Relaxed structures from a DFT study of atomic H adsorbed on Si-terminated MnP-type RhSi(011) (axes b < a < c) precovered with 17.7 F per nm²

They can include metastable forms and reference structures, such as a clean host or a free molecule. Learned potentials proposed many of the starting structures, and made any amorphous part.

A slab (F28HRh48Si48), relaxed in rev-vdW-DF2 with the first 48 atoms held:
125
Lattice="13.2151 0 0 -5.5688 11.9845 0 0 0 22.5" pbc="T T F"
Si 12.645 1.027 6
Si 5.431 1.414 6
Si 7.949 4.023 6
Si 0.735 4.41 6
Si 3.253 7.019 6
Si 9.255 7.406 6
Si -1.443 10.016 6
Si 4.559 10.403 6
Rh 10.353 0.718 6.726
Rh 1.421 2.201 6.726
Rh 5.657 3.714 6.726
Rh 9.94 5.197 6.726
Rh 0.961 6.71 6.726
Rh 5.244 8.194 6.726
Rh -3.735 9.707 6.726
Rh 0.548 11.19 6.726
Rh 3.475 0.243 6.992
Rh 7.711 1.756 6.992
Rh -1.221 3.239 6.992
Rh 3.015 4.752 6.992
Rh 7.298 6.235 6.992
Rh -1.681 7.748 6.992
Rh 2.602 9.231 6.992
Rh 6.838 10.744 6.992
Si 3.701 2.543 7.718
Si 9.702 2.93 7.718
Si -0.995 5.539 7.718
Si 5.006 5.926 7.718
Si 7.524 8.535 7.718
Si 0.31 8.922 7.718
Si 2.828 11.531 7.718
Si -4.386 11.918 7.718
Si 0.161 2.173 8.795
Si 6.162 2.559 8.795
Si 8.68 5.169 8.795
Si 1.466 5.556 8.795
Si 3.984 8.165 8.795
Si -3.23 8.552 8.795
Si -0.712 11.161 8.795
Si 5.289 11.548 8.795
Rh 6.848 0.35 9.521
Rh 11.084 1.863 9.521
Rh 2.152 3.346 9.521
Rh 6.388 4.859 9.521
Rh -2.544 6.343 9.521
Rh 1.692 7.856 9.521
Rh 5.975 9.339 9.521
Rh -3.004 10.852 9.521
Rh 4.227 1.401 9.739
Rh 8.439 2.935 9.775
Rh -0.492 4.366 9.773
Rh 3.738 5.901 9.797
Rh 8.054 7.407 9.763
Rh -0.943 8.926 9.771
Rh 3.369 10.377 9.761
Rh 7.554 11.901 9.766
Si 9.123 0.731 10.418
Si 1.951 1.089 10.432
Si 8.263 9.721 10.443
Si 10.436 4.114 10.527
Si -0.27 6.711 10.532
Si 5.72 7.181 10.533
Si 1.119 10.084 10.484
Si 4.474 3.718 10.552
Si 5.54 0.436 11.632
Si 11.57 0.482 11.644
Si 0.732 3.249 11.627
Si 2.214 6.514 11.629
Si 6.995 3.692 11.721
Si 9.401 6.412 11.694
Si -2.463 9.721 11.664
Rh 6.447 10.133 12.007
Rh 7.604 1.432 12.096
Rh 7.093 5.967 12.071
Rh -2.373 11.982 12.113
Rh 11.635 2.838 12.195
Rh 2.77 4.211 12.19
Rh -1.856 7.521 12.202
Rh 2.187 8.793 12.181
Rh 0.584 0.985 12.268
Rh 8.749 8.622 12.345
Rh 4.009 11.521 12.307
Rh 0.262 5.508 12.447
Rh 4.46 6.811 12.416
Rh -0.149 10.213 12.399
Rh 5.059 2.655 12.475
Rh 9.297 4.26 12.497
Si 4.426 9.142 12.78
H 11.071 4.147 13.153
F 3.402 1.68 13.753
F 7.316 0.468 14.179
F 1.376 8.085 14.232
Si 10.813 2.187 14.301
Si 2.192 2.971 14.255
Si 6.845 6.226 14.34
F 1.148 1.645 14.372
Si 1.093 6.468 14.424
F 4.494 9.276 14.406
Si 0.684 11.179 14.382
F 9.292 2.73 14.545
Si -2.294 7.928 14.459
F 10.579 0.592 14.55
F 7.555 10.899 14.604
F 0.917 3.982 14.69
F 5.241 6.184 14.674
F -3.599 8.916 14.652
F 2.559 6.037 14.905
F 7.273 7.665 14.903
F 5.794 2.835 15.161
F -1.183 8.777 15.246
F -0.505 11.855 15.206
F 7.502 5.166 15.342
F -2.689 6.663 15.346
F 1.52 10.331 15.434
F 11.639 2.681 15.559
F 3 3.15 15.626
F 0.144 6.4 15.694
Si -5.142 11.068 16.105
F -3.608 11.403 16.068
Si 5.865 2.919 16.749
F 12.846 0.267 16.76
F 7.808 9.747 16.904
F 7.36 2.675 17.17
F 5.382 4.336 17.22
F 4.966 1.801 17.385

A slab (F28HRh48Si48), relaxed in rev-vdW-DF2 with the first 48 atoms held:
125
Lattice="13.2151 0 0 -5.5688 11.9845 0 0 0 22.5" pbc="T T F"
Si 12.645 1.027 6
Si 5.431 1.414 6
Si 7.949 4.023 6
Si 0.735 4.41 6
Si 3.253 7.019 6
Si 9.255 7.406 6
Si -1.443 10.016 6
Si 4.559 10.403 6
Rh 10.353 0.718 6.726
Rh 1.421 2.201 6.726
Rh 5.657 3.714 6.726
Rh 9.94 5.197 6.726
Rh 0.961 6.71 6.726
Rh 5.244 8.194 6.726
Rh -3.735 9.707 6.726
Rh 0.548 11.19 6.726
Rh 3.475 0.243 6.992
Rh 7.711 1.756 6.992
Rh -1.221 3.239 6.992
Rh 3.015 4.752 6.992
Rh 7.298 6.235 6.992
Rh -1.681 7.748 6.992
Rh 2.602 9.231 6.992
Rh 6.838 10.744 6.992
Si 3.701 2.543 7.718
Si 9.702 2.93 7.718
Si -0.995 5.539 7.718
Si 5.006 5.926 7.718
Si 7.524 8.535 7.718
Si 0.31 8.922 7.718
Si 2.828 11.531 7.718
Si -4.386 11.918 7.718
Si 0.161 2.173 8.795
Si 6.162 2.559 8.795
Si 8.68 5.169 8.795
Si 1.466 5.556 8.795
Si 3.984 8.165 8.795
Si -3.23 8.552 8.795
Si -0.712 11.161 8.795
Si 5.289 11.548 8.795
Rh 6.848 0.35 9.521
Rh 11.084 1.863 9.521
Rh 2.152 3.346 9.521
Rh 6.388 4.859 9.521
Rh -2.544 6.343 9.521
Rh 1.692 7.856 9.521
Rh 5.975 9.339 9.521
Rh -3.004 10.852 9.521
Rh 4.226 1.388 9.788
Rh 8.445 2.947 9.796
Rh -0.481 4.384 9.795
Rh 3.75 5.923 9.789
Rh 8.047 7.38 9.787
Rh -0.966 8.881 9.792
Rh 3.364 10.391 9.813
Rh 7.57 11.908 9.771
Si 9.136 0.743 10.435
Si 8.243 9.704 10.437
Si 1.954 1.079 10.477
Si 4.422 3.725 10.46
Si 10.451 4.124 10.507
Si 5.782 7.124 10.55
Si 1.056 10.083 10.479
Si -0.279 6.7 10.593
Si 5.503 0.289 11.605
Si 11.643 0.611 11.579
Si 0.792 3.301 11.612
Si 6.905 3.659 11.603
Si 9.314 6.304 11.635
Si 2.237 6.508 11.61
Si -2.46 9.564 11.635
Rh 7.537 1.412 12.065
Rh 2.179 8.791 12.077
Si 4.431 9.4 12.136
Rh 6.61 10.315 12.052
Rh 11.684 2.901 12.175
Rh 2.81 4.22 12.206
Rh -2.424 11.81 12.178
Rh 0.642 1.08 12.339
Rh 4.978 2.487 12.305
Rh -1.893 7.308 12.252
Rh 8.752 8.481 12.304
Rh 9.129 4.116 12.388
Rh 6.953 6.01 12.361
Rh 4.436 7.086 12.368
Rh 4.126 11.764 12.376
Rh -0.168 10.121 12.452
Rh 0.343 5.642 12.575
H -1.09 3.576 13.558
F 3.199 1.722 13.704
F 4.465 5.015 13.746
F -4.812 11.27 13.749
F 4.254 9.808 13.797
F 7.674 0.069 14.028
F 6.764 9.084 14.103
Si 6.599 7.446 14.248
F 2.18 8.078 14.2
Si 11.051 2.148 14.343
Si 2.124 2.99 14.328
Si -3.223 10.749 14.312
F 9.434 2.062 14.352
F 5.544 3 14.368
Si 6.083 4.578 14.362
F 9.912 5.106 14.357
Si -2.261 6.388 14.411
F -3.89 9.244 14.418
Si 0.72 11.187 14.36
Si 0.949 6.993 14.468
F 11.512 0.638 14.647
F 1.009 1.797 14.571
F 0.976 4.14 14.623
F 7.633 4.092 14.619
F -1.696 10.154 14.651
F 5.062 7.451 14.784
F -0.179 8.037 14.936
F 5.386 0.368 14.965
F -1.031 5.608 15.133
F 7.549 7.173 15.49
F 3.022 3.228 15.614
F -2.849 7.258 15.596
F 1.196 10.29 15.576
F 11.422 2.936 15.667
F -3.366 11.572 15.665
F 5.76 5.12 15.822
F 1.539 6.318 15.771

A slab (F28HRh48Si48), relaxed in rev-vdW-DF2 with the first 48 atoms held:
125
Lattice="13.2151 0 0 -5.5688 11.9845 0 0 0 22.5" pbc="T T F"
Si 12.645 1.027 6
Si 5.431 1.414 6
Si 7.949 4.023 6
Si 0.735 4.41 6
Si 3.253 7.019 6
Si 9.255 7.406 6
Si -1.443 10.016 6
Si 4.559 10.403 6
Rh 10.353 0.718 6.726
Rh 1.421 2.201 6.726
Rh 5.657 3.714 6.726
Rh 9.94 5.197 6.726
Rh 0.961 6.71 6.726
Rh 5.244 8.194 6.726
Rh -3.735 9.707 6.726
Rh 0.548 11.19 6.726
Rh 3.475 0.243 6.992
Rh 7.711 1.756 6.992
Rh -1.221 3.239 6.992
Rh 3.015 4.752 6.992
Rh 7.298 6.235 6.992
Rh -1.681 7.748 6.992
Rh 2.602 9.231 6.992
Rh 6.838 10.744 6.992
Si 3.701 2.543 7.718
Si 9.702 2.93 7.718
Si -0.995 5.539 7.718
Si 5.006 5.926 7.718
Si 7.524 8.535 7.718
Si 0.31 8.922 7.718
Si 2.828 11.531 7.718
Si -4.386 11.918 7.718
Si 0.161 2.173 8.795
Si 6.162 2.559 8.795
Si 8.68 5.169 8.795
Si 1.466 5.556 8.795
Si 3.984 8.165 8.795
Si -3.23 8.552 8.795
Si -0.712 11.161 8.795
Si 5.289 11.548 8.795
Rh 6.848 0.35 9.521
Rh 11.084 1.863 9.521
Rh 2.152 3.346 9.521
Rh 6.388 4.859 9.521
Rh -2.544 6.343 9.521
Rh 1.692 7.856 9.521
Rh 5.975 9.339 9.521
Rh -3.004 10.852 9.521
Rh 4.22 1.387 9.74
Rh 8.438 2.929 9.72
Rh -0.471 4.411 9.781
Rh 3.735 5.898 9.796
Rh 8.038 7.378 9.8
Rh 3.384 10.41 9.8
Rh 7.568 11.906 9.792
Rh -0.975 8.926 9.871
Si 1.968 1.085 10.43
Si 1.107 10.091 10.441
Si 10.44 4.081 10.45
Si -0.286 6.738 10.526
Si 5.778 7.043 10.501
Si 9.13 0.769 10.567
Si 4.54 3.704 10.567
Si 8.286 9.731 10.574
Si 5.453 0.35 11.585
Si 11.633 0.664 11.591
Si 0.809 3.349 11.594
Si 2.174 6.673 11.584
Si 4.713 9.384 11.643
Si 8.906 6.154 11.71
Si -2.432 9.354 11.994
Rh -2.369 11.854 12.032
Rh 11.725 2.964 12.088
Rh -2.099 6.979 12.071
Rh 2.414 8.964 12.117
Rh 7.424 1.358 12.216
Rh 6.625 5.134 12.152
Rh 0.636 1.086 12.271
Rh 2.838 4.396 12.289
Rh 4.391 6.979 12.335
Rh -0.136 10.127 12.302
Rh 9.172 3.969 12.364
Rh 8.689 8.441 12.406
Rh 6.811 10.419 12.385
Rh 4.944 2.635 12.532
Rh 0.295 5.638 12.48
Rh 4.202 11.732 12.573
Si 7.06 3.245 13.445
Si 4.778 4.883 13.548
H 7.029 5.769 13.535
F -1.975 9.419 13.638
F 2.373 10.938 13.696
F -1.376 4.752 13.948
F 7.028 7.835 13.92
F 1.057 8.425 14.112
F -3.445 11.511 14.054
F 1.386 1.968 14.194
Si -4.902 10.731 14.249
Si 6.77 0.219 14.279
F 11.824 1.899 14.284
Si 2.259 3.365 14.335
F -2.201 6.891 14.267
Si 10.403 1.096 14.437
Si 0.989 6.809 14.389
F 4.734 7.804 14.401
Si 5.892 9.009 14.417
F 0.174 10.905 14.434
F 9.459 4.935 14.606
F 4.707 10.155 14.56
F 5.506 1.246 14.667
F 9.434 2.356 14.657
F -4.317 9.392 14.927
F 7.105 3.442 15.026
F 2.45 6.572 14.983
F 4.862 5.12 15.115
F 1.227 4.221 15.217
Si -2.364 5.496 15.244
F 3.373 2.882 15.364
F 7.682 11.629 15.403
F 7.628 0.414 15.609
F -0.007 6.67 15.63
F 10.517 0.391 15.841
F 6.424 9.11 15.913
F -1.743 4.371 16.199
F -2.887 6.439 16.43

A slab (F28HRh48Si48), relaxed in rev-vdW-DF2 with the first 48 atoms held:
125
Lattice="13.2151 0 0 -5.5688 11.9845 0 0 0 22.5" pbc="T T F"
Si 12.645 1.027 6
Si 5.431 1.414 6
Si 7.949 4.023 6
Si 0.735 4.41 6
Si 3.253 7.019 6
Si 9.255 7.406 6
Si -1.443 10.016 6
Si 4.559 10.403 6
Rh 10.353 0.718 6.726
Rh 1.421 2.201 6.726
Rh 5.657 3.714 6.726
Rh 9.94 5.197 6.726
Rh 0.961 6.71 6.726
Rh 5.244 8.194 6.726
Rh -3.735 9.707 6.726
Rh 0.548 11.19 6.726
Rh 3.475 0.243 6.992
Rh 7.711 1.756 6.992
Rh -1.221 3.239 6.992
Rh 3.015 4.752 6.992
Rh 7.298 6.235 6.992
Rh -1.681 7.748 6.992
Rh 2.602 9.231 6.992
Rh 6.838 10.744 6.992
Si 3.701 2.543 7.718
Si 9.702 2.93 7.718
Si -0.995 5.539 7.718
Si 5.006 5.926 7.718
Si 7.524 8.535 7.718
Si 0.31 8.922 7.718
Si 2.828 11.531 7.718
Si -4.386 11.918 7.718
Si 0.161 2.173 8.795
Si 6.162 2.559 8.795
Si 8.68 5.169 8.795
Si 1.466 5.556 8.795
Si 3.984 8.165 8.795
Si -3.23 8.552 8.795
Si -0.712 11.161 8.795
Si 5.289 11.548 8.795
Rh 6.848 0.35 9.521
Rh 11.084 1.863 9.521
Rh 2.152 3.346 9.521
Rh 6.388 4.859 9.521
Rh -2.544 6.343 9.521
Rh 1.692 7.856 9.521
Rh 5.975 9.339 9.521
Rh -3.004 10.852 9.521
Rh 4.226 1.39 9.734
Rh 8.438 2.923 9.735
Rh -0.479 4.408 9.773
Rh 3.735 5.903 9.791
Rh 8.039 7.38 9.807
Rh 3.379 10.403 9.778
Rh 7.573 11.91 9.791
Rh -0.973 8.922 9.879
Si 1.974 1.095 10.435
Si 10.428 4.08 10.446
Si 1.11 10.096 10.422
Si 4.537 3.71 10.54
Si 5.786 7.037 10.502
Si 9.117 0.759 10.575
Si -0.266 6.722 10.554
Si 8.285 9.732 10.574
Si 5.476 0.324 11.601
Si 11.631 0.644 11.588
Si 0.788 3.392 11.596
Si 2.163 6.659 11.589
Si 4.721 9.385 11.611
Si 8.972 6.18 11.694
Si -2.44 9.437 11.948
Rh 2.445 8.952 12.041
Rh -2.337 11.907 12.034
Rh 11.698 2.948 12.067
Rh -2.047 7.087 12.076
Rh 6.631 5.166 12.172
Rh 0.626 1.13 12.265
Rh 7.446 1.283 12.294
Rh 2.835 4.394 12.266
Rh 4.39 6.987 12.321
Rh -0.068 10.069 12.326
Rh 9.163 3.989 12.382
Rh 8.703 8.457 12.415
Rh 6.779 10.428 12.365
Rh 4.932 2.62 12.49
Rh 4.183 11.676 12.538
Rh 0.315 5.72 12.567
Si 7.035 3.238 13.409
Si 4.767 4.888 13.521
H 7.028 5.784 13.568
F -2.017 9.641 13.595
F -1.331 4.664 13.708
F 6.944 7.916 13.9
F 1.993 8.128 13.963
F -3.574 11.607 14.021
F 1.155 10.624 14.142
F 11.775 1.835 14.218
F 1.19 2.116 14.213
F -2.275 6.844 14.173
Si 6.919 0.274 14.314
Si 2.352 3.289 14.306
Si -4.986 10.759 14.263
Si 10.35 1.048 14.411
F 4.68 7.747 14.438
Si 5.736 9.039 14.353
F 4.42 10.086 14.424
F 9.586 4.883 14.472
F 9.41 2.315 14.683
Si 0.769 7.069 14.658
F 5.475 0.664 14.884
F -0.167 8.335 14.937
F -4.355 9.42 14.899
F 3.536 2.436 14.97
F 7.02 3.338 15.006
F 4.757 5.046 15.104
Si -2.171 5.393 15.177
F 7.629 11.633 15.445
F 1.756 4.175 15.474
F -0.426 5.984 15.47
F 7.887 0.325 15.575
F 10.549 0.289 15.776
F 1.801 6.725 15.818
F 6.258 9.282 15.834
F -1.827 4.027 15.958
F -2.766 6.235 16.402

A slab (F28Rh48Si48), relaxed in rev-vdW-DF2 with the first 48 atoms held:
124
Lattice="13.2151 0 0 -5.5688 11.9845 0 0 0 22.5" pbc="T T F"
Si 12.645 1.027 6
Si 5.431 1.414 6
Si 7.949 4.023 6
Si 0.735 4.41 6
Si 3.253 7.019 6
Si 9.255 7.406 6
Si -1.443 10.016 6
Si 4.559 10.403 6
Rh 10.353 0.718 6.726
Rh 1.421 2.201 6.726
Rh 5.657 3.714 6.726
Rh 9.94 5.197 6.726
Rh 0.961 6.71 6.726
Rh 5.244 8.194 6.726
Rh -3.735 9.707 6.726
Rh 0.548 11.19 6.726
Rh 3.475 0.243 6.992
Rh 7.711 1.756 6.992
Rh -1.221 3.239 6.992
Rh 3.015 4.752 6.992
Rh 7.298 6.235 6.992
Rh -1.681 7.748 6.992
Rh 2.602 9.231 6.992
Rh 6.838 10.744 6.992
Si 3.701 2.543 7.718
Si 9.702 2.93 7.718
Si -0.995 5.539 7.718
Si 5.006 5.926 7.718
Si 7.524 8.535 7.718
Si 0.31 8.922 7.718
Si 2.828 11.531 7.718
Si -4.386 11.918 7.718
Si 0.161 2.173 8.795
Si 6.162 2.559 8.795
Si 8.68 5.169 8.795
Si 1.466 5.556 8.795
Si 3.984 8.165 8.795
Si -3.23 8.552 8.795
Si -0.712 11.161 8.795
Si 5.289 11.548 8.795
Rh 6.848 0.35 9.521
Rh 11.084 1.863 9.521
Rh 2.152 3.346 9.521
Rh 6.388 4.859 9.521
Rh -2.544 6.343 9.521
Rh 1.692 7.856 9.521
Rh 5.975 9.339 9.521
Rh -3.004 10.852 9.521
Rh 4.228 1.391 9.736
Rh 8.44 2.921 9.736
Rh -0.477 4.405 9.769
Rh 3.729 5.907 9.773
Rh 8.035 7.375 9.814
Rh 3.381 10.405 9.774
Rh 7.57 11.905 9.794
Rh -0.966 8.927 9.882
Si 1.971 1.09 10.435
Si 10.429 4.066 10.445
Si 1.11 10.1 10.424
Si 4.469 3.72 10.482
Si 5.768 7.069 10.475
Si 9.127 0.754 10.567
Si -0.255 6.716 10.553
Si 8.292 9.729 10.565
Si 5.493 0.332 11.597
Si 11.646 0.644 11.593
Si 0.793 3.384 11.602
Si 9.111 6.215 11.64
Si 2.161 6.676 11.594
Si 4.722 9.393 11.61
Si -2.426 9.479 11.949
Rh 2.451 8.972 12.039
Rh -2.32 11.923 12.039
Rh 11.718 2.951 12.072
Rh 6.759 5.344 12.073
Rh -1.98 7.143 12.097
Rh 0.643 1.118 12.275
Rh 7.463 1.297 12.267
Rh 2.836 4.407 12.25
Rh 4.384 6.991 12.299
Rh -0.047 10.09 12.342
Rh 5.003 2.688 12.418
Rh 9.234 4.064 12.434
Rh 8.733 8.459 12.405
Rh 6.793 10.396 12.355
Rh 4.2 11.676 12.538
Rh 0.331 5.727 12.582
Si 7.113 3.326 13.288
Si 4.828 4.898 13.412
F -1.991 9.68 13.601
F -1.332 4.684 13.723
F 6.885 7.744 13.773
F 1.974 8.186 13.961
F -3.619 11.554 14.034
F 1.335 2.05 14.195
F -2.244 6.881 14.187
F 1.165 10.698 14.173
Si 6.899 0.355 14.308
F 11.859 1.765 14.258
Si 2.381 3.33 14.304
Si 5.769 8.943 14.318
Si 8.214 10.671 14.265
Si 10.392 1.05 14.4
F 4.629 7.731 14.414
F 9.596 4.947 14.522
F 4.545 10.081 14.461
F 9.496 2.369 14.582
Si 0.78 7.103 14.663
F 5.433 0.742 14.825
F 8.874 9.307 14.834
F 7.094 3.44 14.89
F 4.912 5.11 14.989
F -0.155 8.362 14.983
F 3.588 2.633 15.084
Si -2.147 5.436 15.205
F 1.621 4.203 15.387
F -0.403 6.01 15.479
F 7.602 11.483 15.484
F 7.835 0.474 15.586
F 10.489 0.327 15.796
F 1.838 6.74 15.793
F 6.357 9.079 15.788
F -1.813 4.065 15.981
F -2.717 6.292 16.432
